First-principles data

We ran r2SCAN on r2SCAN+rVV10 geometries on a surface Ir atom (bonded to H and 9 Ir, and to S of the adsorbate; 0.1 Å above the adsorbate-free surface's top heavy atom; one of 2 alike) beside reacted H2S (split into S (on Ir) and 2 × H (on Ir)) on pristine Ir(111) (adsorbate coverage of 0.98 per nm²) (remark: other products may be lower) and found that its Bader effective charge of iridium in the ground state is 0.05 e and its net Bader charge of the core-ionized iridium atom, core-hole charge included is -0.10 e.